As measured, La (double hcp (α), P63/mmc) has a Debye temperature of 142 K (0 K). At the r2SCAN level, hexagonal close-packed lanthanum shows a Debye temperature derived from elastic moduli of 130.5 K.